Simulation summary

ferroelectric LiNbO3 (R3c) was studied in r2SCAN (remark: with a line 81% as strong at 156 cm⁻¹), where its strongest Raman line between 120 and 400 cm⁻¹ equals 253 cm⁻¹.
Cs2GeICl3 (Pnma, orthorhombic) (window: 120 400) was studied in r2SCAN+rVV10 (remark: with a line 98% as strong at 230 cm⁻¹), where its strongest Raman line between 120 and 400 cm⁻¹ equals 199 cm⁻¹.
Within r2SCAN, CaV2O6 (C2/m) (remark: with a line 100% as strong at 164 cm⁻¹) is found to have a strongest Raman line between 120 and 400 cm⁻¹ of 259 cm⁻¹.
Within r2SCAN, ZrO2 (Pbca, orthorhombic) (remark: with a line 78% as strong at 292 cm⁻¹) is found to have a strongest Raman line between 120 and 400 cm⁻¹ of 200 cm⁻¹.
LiAuGe2Cl6 (R-3, rhombohedral) was studied in r2SCAN (remark: with a line 89% as strong at 240 cm⁻¹), where its strongest Raman line between 120 and 400 cm⁻¹ equals 390 cm⁻¹.
Within r2SCAN, CsAuSi2Br6 (Pa-3, cubic) (window: 120 400) is found to have a strongest Raman line between 120 and 400 cm⁻¹ of 181 cm⁻¹, a scattering efficiency of the strongest Raman line between 120 and 400 cm⁻¹ of 520.4 10⁻⁹ per cm and steradian, a scattering efficiency of all the Raman lines between 120 and 400 cm⁻¹, longitudinal ones aside of 633.8 10⁻⁹ per cm and steradian, a share of the strongest Raman line between 120 and 400 cm⁻¹ in the spectrum's area of 36 % and a highest vibration at Γ, without the longitudinal shift of 469 cm⁻¹.
Al2Mo3O12 (Ia-3d, cubic) (window: 120 400) was studied in r2SCAN, where its strongest Raman line between 120 and 400 cm⁻¹ equals 303 cm⁻¹, its scattering efficiency of the strongest Raman line between 120 and 400 cm⁻¹ equals 74.7 10⁻⁹ per cm and steradian, its scattering efficiency of all the Raman lines between 120 and 400 cm⁻¹, longitudinal ones aside equals 88.9 10⁻⁹ per cm and steradian and its share of the strongest Raman line between 120 and 400 cm⁻¹ in the spectrum's area equals 13 %.